HSE06 ΔSCF on r²SCAN+rVV10 geometries gives a C atom (in CH3; bonded to 3 H, and to Ga of the surface) of reacted AlMe2(OiPr) (split into C4H10AlO (on Ga and N) and CH3 (on Ga)) on bare GaN (10-10) substrate (at a coverage of 1.01/nm²) (remark: its lab check passed, but had no case like this; other products may be lower) an EB(C 1s) (adsorbate-free surface E_vac = 0, calibrated to one experimental line) of 288.23 eV.
r²SCAN+rVV10 on rev-vdW-DF2 geometries gives an ordered monolayer of the amine C6H7N (R-NH2 → RNH2*, R = phenyl) on bare θ-TaN(0001), ending in Ta (remark: not checked against measurements; the uncoated surface has a lower, rebuilt form; a small difference, which magnifies errors; at one density or more, a ring has leant over, and binds through its carbons) an energy change per molecule added on taking the packing density from 3.36 to 3.84 per nm² (negative if energy is released) of 2.4 eV and an energy change per molecule added on taking the packing density from 3.84 to 4.48 per nm² (negative if energy is released) of -2.0 eV.
HSE06 ΔSCF on r²SCAN+rVV10 geometries gives an N atom (in C11H24N3Zr; bonded to H, 2 C and Zr; donating an H bond to O) of reacted ZrCp(NMe2)3 (turned into C11H24N3Zr (with H from the slab, on O)) on amorphous Al2O3 bearing 7.2 OH groups per square nanometer (at a coverage of 0.45/nm²) (remark: its lab check passed, but had no case like this; one small patch, and a learned potential made the glass; the surface is metastable, as it has a lower form; other products may be lower) an EB(N 1s) (adsorbate-free surface E_vac = 0, calibrated to one experimental line) of 404.90 eV.
HISS gives N on O's site in anatase TiO2 [I41/amd] (net spin 1 μB at charge +2 and 0 μB at charge +1, in a metastable form at charge +1) (remark: one charge is never the lowest (negative U); it has rearranged away from the named sites; a lower electronic state was found; one vibration describes it poorly; such barriers missed their lab check, and real ones can be far lower) a classical e⁻ capture barrier (CCD curve crossing, q_initial = +2) of 0.06 eV and a Marcus electron-capture barrier, q = +2 of 0.04 eV.
r2SCAN gives an O atom (bonded to 1 In and 2 Zn; 3.49 Å from the defect) at interstitial H (charge -1; as H on metal; nearest metals Zn at 1.7 Å, In at 1.9 Å, Zn at 2.9 Å, Zn at 3.3 Å and Zn at 3.4 Å) in a-InZnO (In:Zn = 1:1) (remark: not checked against measurements; a learned potential made the glass; usually not the lowest form at this charge; includes a lasting rearrangement of the glass; without the cell's charged background, about 0.2 eV higher per unit of positive charge; with the core hole its sign may differ) an initial-state O 1s core-level binding energy shift relative to the O average in the defect-free film of -0.62 eV and an initial-state oxygen 1s core-electron binding energy minus that of the same atom without the defect of 0.02 eV.
r2SCAN predicts that an O atom (bonded to 3 Ga; 2.72 Å from the defect) at interstitial H (charge +1; as a hydroxyl; nearest metals Ga at 2.4 Å, Ga at 2.5 Å, Ga at 2.6 Å, In at 2.8 Å and Ga at 2.8 Å) in a-InGaO (In:Ga = 1:5) (remark: not checked against measurements; a learned potential made the glass; without the cell's charged background, about 0.2 eV higher per unit of positive charge; with the core hole its sign may differ) has an initial-state O 1s core-level binding energy shift relative to the O average in the defect-free film of 0.85 eV and an initial-state oxygen 1s core-electron binding energy minus that of the same atom without the defect of 0.39 eV.
r²SCAN with a full core hole predicts that an O atom (neighbours Zn at 1.89 Å (which has 3 O), Zn at 1.96 Å (4 O), Zn at 2.00 Å (4 O), Zn at 2.10 Å (4 O); 2.46 Å from the defect) at an O vacancy (charge +2; the missing O was bonded to 1 In, 1 Ga and 2 Zn; nearest metals Ga at 1.9 Å, Zn at 2.3 Å, Zn at 2.3 Å, In at 2.8 Å and Zn at 3.4 Å) in amorphous indium gallium zinc oxide with an atomic ratio of In:Ga:Zn = 1:3:2 (smeared by 1 eV, energy axis anchored to the peak position measured for ZnO) (remark: not checked against measurements; a learned potential made the glass) has a maximum cross-section σ_max of the 1st of 4 O K-edge absorption peaks of 0.99 Mb, an O K-edge absorption cross section at the 2nd of 4 peaks of 0.97 Mb, an O K-edge absorption cross section at the 3rd of 4 peaks of 0.47 Mb and an oxygen K-edge X-ray absorption cross section at peak 4 of 4 of 0.41 Mb.
r²SCAN on HSE06 geometries gives a pair made of a Mg-on-Hf substitution and Li in an interstitial position in baddeleyite-type hafnium dioxide (charge 0, spin 1/2, about C1 symmetry, nucleus: O with 1 Li at 1.97 Å and 3 Hf at 2.08 to 2.25 Å, 2.63 Å from the atom with the most spin) (remark: this charge is never the stable one; in a test radical the isotropic part was over 25% off the all-electron value) a Fermi contact hyperfine coupling a_iso of ¹⁷O of -14.4 MHz and an anisotropic part b of the ¹⁷O hyperfine interaction (A∥ = a_iso + 2b) of -11.2 MHz.
optB88-vdW//rev-vdW-DF2 gives TaF5 adsorbed on Si-terminated TaSi2(10-12) precovered with 17.7 Ta per nm² (1.53 nm² cell) (remark: the same calculation in rev-vdW-DF2 missed its lab check on clean surfaces; an adsorbed state may be short-lived; the layer has a lower arrangement that the search missed) an adsorption energy, with more negative values meaning stronger binding of -4.83 eV and an E_ads − E_ads(clean surface), positive if weaker of -3.98 eV.
PBEsol gives Mo randomly substituted for Ta in Ta (tantalum metal) [Im-3m] (6.0 defects per 100 lattice sites) a typical dNN(Mo–Mo) of 3.56 Å, a typical separation of Mo from its nearest Ta neighbour of 2.76 Å and a typical dNN(Ta–Ta) of 2.81 Å.
r²SCAN ΔSCF on HSE06 geometries gives a Ga atom (bonded to 4 O at 1.83 to 1.87 Å; 2.6 Å from the defect's centre; 6.1 Å into the amorphous In3GaZn2O8 from the interface) at an O vacancy (charge 0; 6.8 Å into the amorphous In3GaZn2O8 from the interface) in a stack of amorphous Al2O3 on amorphous In3GaZn2O8 (remark: atoms' shifts narrowly missed their lab check; one small model of the interface; includes a wider rearrangement of the stack; atoms move off their sites) a defect-induced shift in the Ga 2p binding energy of the same atom of -0.54 eV.
LAK with a full core hole on r²SCAN geometries gives an O atom (neighbours Zn at 1.93 Å (which has 4 O), Zn at 2.01 Å (5 O), Zn at 2.10 Å (4 O), In at 2.14 Å (5 O); 2.03 Å from the defect) at an O vacancy (charge +2; the missing O was bonded to 2 In and 2 Zn; nearest metals In at 2.4 Å, In at 2.4 Å, Zn at 2.5 Å, Zn at 2.5 Å and Zn at 2.8 Å) in amorphous In-Zn oxide (In:Zn = 1:2) (1 eV broadening, energy scale calibrated to ZnO's measured peak) (remark: such values missed their lab check; a learned potential made the glass; includes a lasting rearrangement of the glass) an oxygen K-edge XAS onset (0.25 Mb cross-section threshold) of 531.82 eV, an E_centroid (O K-edge XAS, 528–548 eV) of 538.13 eV, an energy of the 1st of 2 peaks in the oxygen K-edge X-ray absorption spectrum of 533.7 eV and an O K-edge absorption peak energy (2nd of 2 peaks) of 536.5 eV.
r2SCAN predicts that an O atom (bonded to 4 In; 3.16 Å from the defect) at two interstitial H from a split H2 (charge 0; as one H on metal and a hydroxyl; the metals nearest to either H are In at 1.9 Å, In at 2.0 Å, In at 2.5 Å, In at 2.6 Å and In at 2.7 Å) in amorphous indium gallium zinc oxide with an atomic ratio of In:Ga:Zn = 10:1:1 (remark: such values missed their lab check; a learned potential made the glass) has a ¹⁷O quadrupolar coupling constant C_Q of 2.43 MHz and an asymmetry parameter η of the electric field gradient tensor of 0.56.
r²SCAN on HSE06 geometries predicts that Ge on La's site next to a vacancy of La in hexagonal La2O3 [P-3m1] (charge -1, spin 1/2, about C1 symmetry, nucleus: La with 7 O at 2.28 to 2.88 Å, 2.88 Å from the atom with the most spin) (remark: this charge is never the stable one) has a Voronoi spin population of the atom of -0.004 electrons.
harmonic transition-state theory on r²SCAN+rVV10//rev-vdW-DF2 predicts that the surface reaction SiH3Cl(ads) → SiH2Cl(ads) + H(ads) on Co/Si-terminated CoSi(100) initially covered with CH2CHCH2 at 3.4 per nm² (lateral cell area: 1.17 nm²) (remark: the same calculation in rev-vdW-DF2 missed its lab check on clean surfaces' barriers; the layer rearranges into a higher form than its reference, and a lower one may exist; it may split as it lands; the slab's lower magnetic state isn't used) has a log10 of the forward rate coefficient in s⁻¹ at 200 °C of 11.6, a log10 of the forward rate coefficient in s⁻¹ at 300 °C of 11.9 and a log10 of the forward rate coefficient in s⁻¹ at 400 °C of 12.0.
HSE06 predicts that oxygen vacancy with incorporated nitrogen near the interface between amorphous SiO2 and the amorphous InGaZnO4 beneath it (depth in a-InGaZnO4 = 1.2 Å, relative to interface 2) (remark: one site in one model; one charge is only metastable; the defect moves or rebonds away from this site; includes a wider rearrangement of the stack; an unsure charge correction; its depth differs with its charge; this method missed its lab check) has a thermodynamic charge-state transition energy (+4/+3) measured from the valence band top of amorphous InGaZnO4 of 5.01 eV.